Simulation summary

Pb2Si3Ge3 [Cm] by r²SCAN -> average distance from Si to its 4 nearest neighbors 2.510 Å, average distance from Ge to its 4 nearest neighbors 2.522 Å